{"compound": "amorphous AlN", "system": "reaction Al-N + HCl → Al-Cl + H-N of one molecule with one Al-N bond, at one 1.89 Å bond picked as typical, with the attacked Al bonded to 4 N, and the leaving N to 4 Al at angles of 100°, 121° and 122° to the bond", "method": "PBE0-D3(BJ) on r2SCAN+rVV10 geometries", "remark": "the same calculation in r2SCAN+rVV10 missed its lab check on reaction energies; a learned potential made the glass; other bonds change too; the search is unsure in glasses with a metal; the molecule falls apart with no barrier; the attacked bond doesn't fully break", "ΔEr with respect to the isolated gas molecule and the empty glass host (exothermic if < 0) [eV]": 2.02}
{"compound": "clean Ru(0001)", "system": "reaction TiCl4 → TiCl3* + Cl* at a full inhibitor layer of bis(dimethylamino)dimethylsilane (bound by SiMe2(NMe2)2 → SiC6H17N2* + ½ H2; 1.9 per nm²), 1.57 nm² cell", "method": "optB88-vdW//r2SCAN+rVV10", "remark": "not checked against measurements; the inhibitors move aside, over an unknown barrier", "ΔE_rxn (separated reactants → adsorbed products) [eV]": -1.62}
{"compound": "MoO(NH)Cl(ad) → MoONCl(ad) + H(ad) on β-Mo2N(001) (Mo/N-terminated)", "method": "rev-vdW-DF2", "remark": "this method puts whole depositions too far uphill", "energy of reaction with all species adsorbed separately [eV]": -0.22}
{"compound": "dissociation of adsorbed H2 into 2 H adatoms on Mo(110) with C6H6 preadsorbed at 1.1 nm⁻²", "system": "1.75 nm² cell", "method": "RPBE//rev-vdW-DF2", "remark": "not checked against measurements", "energy of reaction with all species adsorbed separately [eV]": -0.99}
{"compound": "glassy LaAlO3", "system": "reaction La-O + H2O → La-OH + H-O of one molecule with one La-O bond, at one 2.5 Å bond picked for a low transition state, with the attacked La bonded to 6 O, and the leaving O to 1 Al and 3 La at angles of 91°, 111° and 141° to the bond", "method": "rev-vdW-DF2 on r2SCAN+rVV10 geometries", "remark": "the same calculation in r2SCAN+rVV10 missed its lab check on reaction energies; a learned potential made the glass; other bonds change too; the search is unsure in glasses with a metal; the attacked bond doesn't fully break", "ΔEr with respect to the isolated gas molecule and the empty glass host (exothermic if < 0) [eV]": -1.11}
{"compound": "clean W(110)", "system": "reaction MoOCl4 → MoCl2* + O* + Cl* + Cl* (in which further bonds part too), 1.13 nm² cell", "method": "RPBE//r2SCAN+rVV10", "remark": "not checked against measurements", "reaction energy with the products still adsorbed and the surface annealed, referenced to the separated reactants [eV]": -5.63}
{"compound": "elementary step acac* + H2O* -> Hacac* + OH* on the Ir(211) surface", "system": "Hacac: acetylacetone (enol), acac: acetylacetonate", "method": "optB88-vdW//rev-vdW-DF2", "remark": "not checked against measurements", "energy of reaction with all species adsorbed separately [eV]": -0.14}
{"compound": "Ru(CH3)F4* → RuF4* + CH3* on Al-terminated RuAl(100)", "method": "r2SCAN+rVV10//rev-vdW-DF2", "remark": "this method puts whole depositions too far uphill", "energy of reaction with all species adsorbed separately [eV]": -0.22}
{"compound": "reaction Sc(Me-amd)3* + H* → Sc(Me-amd)2* + HMe-amd* on Al/Sc-terminated Al3Sc(111)", "system": "HMe-amd: N,N'-dimethylacetamidine, Me-amd: N,N'-dimethylacetamidinate", "method": "rev-vdW-DF2", "remark": "this method puts whole depositions too far uphill", "energy of reaction with all species adsorbed separately [eV]": 0.20}
{"compound": "amorphous SiO2 surface bearing 4.1 OH groups per nm²", "system": "reaction O-H* + Ru(cymene)(chd) → O-Ru(cymene)(chd·H)* (Ru(cymene)(chd) = (1,3-cyclohexadiene)(p-cymene)ruthenium) at a full inhibitor layer of acetic acid (bound by AcOH + OH* → C2H3O2* + H2O; 3.4 per nm²), 1.45 nm² cell", "method": "r2SCAN+rVV10", "remark": "not checked against measurements; a spectator ligand has slipped on or left its metal; one patch of a glass that a learned potential made; the slab has a lower form", "ΔE_rxn (separated reactants → adsorbed products) [eV]": 0.94}
{"compound": "formation of CHCHC* and C* from CCHCHC* on the Si/Ti termination of C54-TiSi2(131) (cell axes ordered a < b < c)", "method": "rev-vdW-DF2", "remark": "not checked against measurements; the surface itself rearranges", "energy of reaction with all species adsorbed separately [eV]": 0.52}
{"compound": "SiHI3* ⟶ SiHI2* + I* at the Si-terminated (011) facet of RhSi (MnP structure type, lattice constants b < a < c)", "method": "optB88-vdW//rev-vdW-DF2", "remark": "not checked against measurements", "energy of reaction with all species adsorbed separately [eV]": -1.62}
{"compound": "(001)-oriented tetragonal SrTiO3 with a clean TiO2-terminated surface", "system": "etch step HBr(g) → Br (on 1 Ti) + H (on 1 O) (HBr splitting its H-Br bond, starting over Ti and O), 1.21 nm² cell", "method": "ωB97M-V//r2SCAN+rVV10", "remark": "not checked against measurements", "ΔE_rxn (separated reactants → product) [eV]": -1.98}
{"compound": "SiIN(C(CH3)(NCH3))(CH3)(a) fragmentation to SiN(C(CH3)(NCH3))(CH3)(a) + I(a) on (111)-oriented CoSi2 with a terminating layer of Si", "method": "rev-vdW-DF2", "remark": "not checked against measurements", "energy of reaction with all species adsorbed separately [eV]": -0.40}
{"compound": "reaction Cu(dmap)2* → Cu(CH3N(CH3)CH2C(CH3)O)(dmap)* + H* on Al-terminated θ-CuAl2(001)", "system": "dmap: 1-dimethylamino-2-propoxide", "method": "rev-vdW-DF2", "remark": "this method puts whole depositions too far uphill; a bond is so stretched that an adsorbate may be little more than its pieces", "energy of reaction with all species adsorbed separately [eV]": 0.02}
{"compound": "NH2* dissociation to NH* + H* at the (111) surface of nickel", "method": "rev-vdW-DF2", "remark": "not checked against measurements", "energy of reaction with all species adsorbed separately [eV]": -0.38}
{"compound": "amorphous Al2O3 with 7.2 OH per nm²", "system": "reaction O-[C4H12NSi]* + Ru(EtCp)2 → O-Ru(EtCp)* + [C4H12NSi]EtCp (Ru(EtCp)2 = bis(ethylcyclopentadienyl)ruthenium) at a full inhibitor layer of bis(dimethylamino)dimethylsilane (bound by SiMe2(NMe2)2 + H* → SiC4H12N* + C2H7N; 1.8 per nm²), less one molecule per cell,, 1.11 nm² cell", "method": "ωB97M-V//r2SCAN+rVV10", "remark": "not checked against measurements; one patch of a glass that a learned potential made; the slab has a lower form", "ΔE_rxn (separated reactants → adsorbed products) [eV]": 3.10, "ΔEr for non-interacting reactants going to non-interacting products [eV]": 4.04}
{"compound": "dissociation of adsorbed CHCHCC into CHCCC* and H* on Al-terminated Al3Ta(110)", "method": "optB88-vdW//rev-vdW-DF2", "remark": "not checked against measurements", "energy of reaction with all species adsorbed separately [eV]": 1.27}
{"compound": "non-crystalline Si3N4 with 4.3 surface NH2 and 4.3 surface NH per square nanometer", "system": "reaction N-H* + SnCl4 → N-SnCl3* + HCl, 1.16 nm² cell", "method": "ωB97M-V//r2SCAN+rVV10", "remark": "not checked against measurements; its edge-sharing tetrahedra may be unusually reactive; one patch of a glass that a learned potential made; the slab has a lower form", "ΔE_rxn (separated reactants → adsorbed products) [eV]": -0.81, "ΔEr for non-interacting reactants going to non-interacting products [eV]": -0.45, "gaseous product desorption energy [eV]": 0.36}
{"compound": "dissociation of adsorbed SiHN(CH3)2 into SiN(CH3)2* and H* on Si-terminated Mo5Si3(110)", "method": "rev-vdW-DF2", "remark": "not checked against measurements", "energy of reaction with all species adsorbed separately [eV]": -0.37}
{"compound": "reaction NiH(tmeda)Cl* → Ni(tmeda)Cl* + H* on Al/Ni-terminated NiAl(110)", "system": "tmeda: tetramethylethylenediamine", "method": "rev-vdW-DF2", "remark": "this method puts whole depositions too far uphill", "energy of reaction with all species adsorbed separately [eV]": 0.13}
{"compound": "Si(111)-H surface", "system": "reaction H* + H* → H2(g) (recombinative desorption) at two neighbouring top atoms (Si-H and Ge-H), 1.15 nm² cell", "method": "r2SCAN+rVV10", "remark": "not checked against measurements", "ΔE to the non-interacting products (reaction energy) [eV]": 2.04, "energy change of reaction up to the adsorbed products [eV]": 2.01, "ΔE_des of the gaseous product [eV]": 0.04}
{"compound": "AlBrCl2* dissociation to AlBrCl* + Cl* on the (110) face of the γ phase of TiAl, Al-terminated", "method": "RPBE//rev-vdW-DF2", "remark": "this method puts whole depositions too far uphill", "energy of reaction with all species adsorbed separately [eV]": 0.10}
{"compound": "amorphous hydrogenated silicon carbonitride (a-SiCN:H) containing 39 at.% hydrogen (Si36N22C28H54 model)", "system": "reaction Si-H + HCl → Si-Cl + H2 of one molecule with one Si-H bond, lowest found in a search over such bonds", "method": "r2SCAN on r2SCAN+rVV10 geometries", "remark": "the same calculation in r2SCAN+rVV10 missed its lab check on reaction energies; the glass is a bond-switching model", "reaction energy E_rxn (w.r.t. the isolated molecule and bare glass, by-product outgassed, negative if downhill) [eV]": -1.05}
{"compound": "reaction of adsorbed HfI2 with adsorbed H to form adsorbed HfI and HI on the Si-terminated (210) surface of HfSi (lattice constants b < c < a)", "method": "RPBE//rev-vdW-DF2", "remark": "this method puts whole depositions too far uphill", "energy of reaction with all species adsorbed separately [eV]": 2.20}
{"compound": "TiN(111) covered by a complete O layer continuing the N sublattice, with H on one third of the O atoms", "system": "reaction Ru(tmm)(CO)3 → Ru(tmm)(CO)2* + CO (Ru(tmm)(CO)3 = tricarbonyl(trimethylenemethane)ruthenium) at a full inhibitor layer of trimethoxy(propyl)silane (bound by Si(nPr)(OMe)3 + H* → SiC5H13O2* + CH4O; 1.8 per nm²), 1.62 nm² cell", "method": "r2SCAN+rVV10", "remark": "not checked against measurements", "ΔE_rxn (separated reactants → adsorbed products) [eV]": 1.43}
{"compound": "the reaction NbH2Cp2* → NbHCp2* + H* on Si-terminated NbSi2(10-12)", "method": "RPBE//rev-vdW-DF2", "remark": "this method puts whole depositions too far uphill", "energy of reaction with all species adsorbed separately [eV]": 0.02}
{"compound": "Si(110) surface with each topmost Si atom bonded to one H atom", "system": "etch step (*Si)SiF3 + HF(g) + NH3(g) → *SiH + NH3(g) + SiF4(g) (HF breaking the last Si-Si back bond, with NH3 as the proton's relay; once the site has reacted with 2 HF), 1.25 nm² cell", "method": "HSE06-D3(BJ)//r2SCAN+rVV10", "remark": "not checked against measurements; may include the relief of strain in an etched pit", "ΣE(isolated products) − ΣE(isolated reactants) [eV]": -2.38, "reaction energy from separated reactants to adsorbed products [eV]": -2.81, "energy to remove the two co-adsorbed product molecules to the gas phase [eV]": 0.43}
{"compound": "dissociation of adsorbed C2H5 into C2H4* and H* on Si-terminated NiSi2(111)", "method": "RPBE//rev-vdW-DF2", "remark": "not checked against measurements", "energy of reaction with all species adsorbed separately [eV]": 0.65}
{"compound": "dissociation of adsorbed MoO2Br into MoOBr* and O* on Si-terminated Mo3Si(110)", "method": "r2SCAN+rVV10//rev-vdW-DF2", "remark": "this method puts whole depositions too far uphill", "energy of reaction with all species adsorbed separately [eV]": 0.15}
{"compound": "hydroxylated monoclinic HfO2(-111) bearing 2.3 μ1-OH, 2.3 bridging OH and 2.3 H2O per nm²", "system": "etch step *Hf + *OH + HF(g) + NH3(g) → *Hf-F + H2O(g) + NH3(g) (HF turning OH into H2O, with NH3 as the proton's relay), 1.31 nm² cell", "method": "r2SCAN+rVV10", "remark": "not checked against measurements; the product is barely a minimum", "reaction energy from the separated reactants to the adsorbed products, before desorption [eV]": -2.15}
{"compound": "reaction cyclo[CH(SiCl)CHCHCHCH]* → (Cp)* + SiCl* on Ni/Si-terminated NiSi(010) (axes b < a < c)", "method": "RPBE//rev-vdW-DF2", "remark": "not checked against measurements", "energy of reaction with all species adsorbed separately [eV]": -0.43}